Task: estimate the r²SCAN (VASP) result for Si on In's site at the intrinsic stacking fault on (111) in InSb (F-43m) (charge +1).
Answer: silicon Bader net charge at the nearest site to the fault plane 0.2 e, distance from Si on the site closest to the fault plane to its nearest Sb neighbor 2.646 angstrom, off-center displacement of Si at the site closest to the fault plane 0.02 angstrom, Bader charge on Si in the bulk-like region far from the fault 0.2 e, minimum Si–Sb distance far from the fault plane 2.648 angstrom and Si off-site displacement (far from the fault plane) 0.00 angstrom

Q: What does r²SCAN on r²SCAN+rVV10 geometries give for a Si atom (in SiH3; bonded to 3 H, and to O of the surface) of reacted trisilylamine (split into H6NSi2 (on Si) and SiH3 (on O)) on dried a-SiO2 with strained, exposed Si atoms and 1.4 free OH groups per nm² (adsorption density 0.69 nm⁻²) (remark: one small patch, and a learned potential made the glass; the surface is metastable, as it has a lower form; other products may be lower)?
A: The Bader charge on Si in the ground state is 2.79 e, the atoms-in-molecules (AIM) charge on Si with the core vacancy present and its charge counted is 2.18 e and the Bader electrons gained by the adsorbate upon core-hole creation (overestimates the charge transfer) is 0.26.